Simulation summary

Formula & Symmetry & System & Theory & Remark & Result \\
\hline
tetragonal polymorph of Hf$_{0.5}$Zr$_{0.5}$O$_{2}$ (P42/nmc) with silicon replacing 6.25% of the host cations & - & polar-phase (111) in-plane lattice, ε$_{∥}$ = -2%, this phase in its lowest-energy epitaxial orientation, single quasirandom Hf$_{15}$Zr$_{15}$Si$_{2}$O$_{64}$ supercell & DFT-LDA & the same calculation in r2SCAN+rVV10 missed its lab check; the tetragonal cell is distorted, and is tetragonal only on average & energy above the polar Pca2_1 film -62.0 meV per formula unit \\
gaseous Ir(O2CH)2 & - & name: bis(formato)iridium & binary-encounter-Bethe (BEB) theory on Hartree-Fock orbitals with an ωB97M-V threshold & not checked against measurements; Hartree-Fock's electronic state may differ from DFT's & maximum total electron-impact ionization cross section 13.8 Å²; electron energy at the ionization cross section maximum 94 eV \\
Mo_3 on monolayer h-BN & - & non-reacted adsorption configuration & GGA-PBEsol & the same calculation in r2SCAN+rVV10 missed its lab check & energy of the heaped or upright form less the flat-lying form 0.52 eV \\
monoclinic hafnium oxide & #14 & N$_\text{O}$-V$_\text{O}$ associate, global-minimum configuration found for each charge state & DD-r2SCAN & not checked against measurements & P$_{min}$ (q = +1, E$_{F}$ at VBM), lowest principal value of the elastic dipole tensor P$_{ij}$ (P > 0 for expansion) -3.2 eV; middle principal elastic dipole moment at charge +1, Fermi level at VBM (sign convention: positive expands the crystal) 2.4 eV; largest principal value of the elastic dipole tensor in charge state +1 with the Fermi level at the VBM (positive for lattice expansion) 3.7 eV \\
zinc-blende InP & F-43m & Ga migration by the vacancy mechanism, path: the lowest for long-range travel, on In's site, paired with a vacancy of In, charge -3 & r²SCAN & this method missed its lab check & E$_{m}$(ΔV/V$_{0}$ = -1.5%, hydrostatic strain) 2.258 eV; E$_{m}$(ΔV/V$_{0}$ = +1.5%, hydrostatic strain) 2.262 eV; activation energy for migration in the most favorable orientation, (001) biaxial strain of -2% 2.065 eV; activation energy for migration in the most favorable orientation, (001) biaxial strain of +2% 2.117 eV; lowest migration barrier over all orientations with uniaxial stress along [110] giving -1% strain 2.205 eV; lowest migration barrier over all orientations with uniaxial stress along [110] giving +1% strain 2.241 eV \\
(101) face of α-cristobalite (SiO$_{2}$) bearing 4.9 NH$_{2}$ per square nanometre & - & reaction NH2* + aniline → NHPh* + NH3 (surface group's replacement), computational cell spanning 1.63 nm^2 & transition-state theory on HSE06-D3(BJ)//r2SCAN+rVV10 & not checked against measurements; the surface is metastable, as it has a lower form & log10 k for the surface reaction of the adsorbed reactant (k in s⁻¹, 100 °C) -7.9; log10 k for the surface reaction of the adsorbed reactant (k in s⁻¹, 200 °C) -3.6; log10 k for the surface reaction of the adsorbed reactant (k in s⁻¹, 300 °C) -0.8; log10 k for the surface reaction of the adsorbed reactant (k in s⁻¹, 400 °C) 1.1 \\
gas-phase dissociative electron attachment e⁻ + SiMe3(OMe) → SiMe3 + OCH3⁻ & - & - & B2GP-PLYP-D3(BJ)//ωB97X-D3(BJ) & not checked against measurements & thermodynamic energy threshold E$_{thr}$ at 0 K 3.53 eV \\
aqueous etching reaction in which HF acts with HCl to split the Si–N bond of Si(NH$_{2}$)$_{3}$-N(SiH$_{3}$)$_{2}$ (a model cluster for Si3N4) & - & associative mechanism, 3 additional explicit waters, preformed etchant complex at 1 mol/L & r2SCAN-D4/SMD//B3LYP-D4 & this method missed its lab check & ΔG (separated reactants → TS4, Si–F bond forms, T = 25 °C) -57.6 kJ mol⁻¹; Gibbs free energy of the fourth intermediate (adduct) relative to the separated reactants at 25 °C -154.7 kJ mol⁻¹; Gibbs free energy change from the isolated reactants to the fifth transition state, which involves 2 hydrogen transfers, at 25 °C -83.4 kJ mol⁻¹; Gibbs free energy of the fifth intermediate (adduct) relative to the separated reactants at 25 °C -89.6 kJ mol⁻¹; G(TS6, Si-N breaking) − G(separated reactants) at 25 °C -79.1 kJ mol⁻¹; Gibbs energy ΔG of the post-reactive complex relative to the reactants at infinite separation (25 °C) -185.8 kJ mol⁻¹ \\
amorphous In-Ga-Zn-O (In:Ga:Zn = 1:2:1) & - & Zn atom (bonded to 4 O at 1.93 to 2.10 Å), defect-free quenched configuration #2 & LAK on r2SCAN geometries & such values missed their lab check; a learned potential made the glass; the sign means little, as η is near 1 & ⁶⁷Zn C_Q 10.4 MHz \\
[Cr(C$_{4}$H$_{4}$O$_{6}$)(H$_{2}$O)$_{4}$]+ in aqueous media & - & octahedral, quartet, ligand bound by 1 alcohol O and 1 carboxyl O, protonated at alcohol O and carboxyl O; ligand, in any protonation state: L-tartrate & ωB97M-V/SMD//B3LYP-D4 with 12 explicit outer waters & - & summed IAO partial charge of the outer waters 0.42 e \\
CH2CO adsorbed on Ru(10-15) & - & - & rev-vdW-DF2 & - & ΔZPE_ads 0.07 eV; net atoms-in-molecules (AIM) charge of the adsorbate -0.79 e; adsorption-induced work function change at a coverage of one adsorbate per 1.35 nm² -0.09 eV; wavenumber of the stiffest harmonic adsorbate mode 3085 cm⁻¹ \\
zinc blende Ge$_{0.5}$Si$_{0.5}$ & - & P$_\text{Ge}$ center, modeled as ordered, charge state q = +1, no phonon scattering by electrons or holes & r2SCAN + T-matrix and Boltzmann transport & this method missed its lab check on dopants that give free carriers; the real, disordered material conducts heat much less well & defect density threshold for 10% suppression of κ$_{ph}$ at T = 300 K 2.1e+19 cm⁻³; defect density threshold for 50% suppression of κ$_{ph}$ at T = 300 K 3.3e+20 cm⁻³ \\
gas-phase DEA reaction C$_{2}$F$_{5}$CH=CH$_{2}$ + e⁻ → CF$_{3}$CF$_{2}$CHCH + H⁻ & - & parent molecule: 3,3,4,4,4-pentafluoro-1-butene & B2GP-PLYP-D3(BJ)//ωB97X-D3(BJ) & not checked against measurements & thermodynamic energy threshold E$_{thr}$ at 0 K 4.23 eV \\
•Si≡C3 defect near the SiO$_{2}$/4H-SiC(11$\bar{2}$0) interface & - & 0.8 Å into the 4H-SiC from interface 1, total charge 0, reaction: Si• + H2 → Si-H + H & HISS + transition-state theory with a kT/h prefactor & one path at one site in one model; the same calculation in HSE06 missed its lab check & base-10 logarithm of the zero-point-corrected forward rate in s⁻¹ at 125 °C 5.8; base-10 logarithm of the zero-point-corrected forward rate in s⁻¹ at 400 °C 8.9 \\
bare copper(111) & - & reaction [C4H8S]H* + RuO4 → [C4H8S]ORuO2(OH)* at a full inhibitor layer of butanethiol (bound by BuSH → C4H9S* + ½ H2; 6.1 per nm²), supercell area 1.48 nm², p$_{gas}$ = 10 Pa & transition-state theory on rev-vdW-DF2//r2SCAN+rVV10 & not checked against measurements; an unconfirmed saddle; the adsorbed precursor is ionized, so this holds only at about one per cell; with estimated vibrations & log10 of the rate constant from the adsorbed state in s⁻¹ at 250 °C 0.6 \\
electron-induced dipolar dissociation of gaseous RhH(OAc)$_{2}$ into RhH(OAc)⁺ and OAc⁻ & - & - & ωB97M-V//ωB97X-D3(BJ) & not checked against measurements & thermodynamic energy threshold E$_{thr}$ at 0 K 8.80 eV \\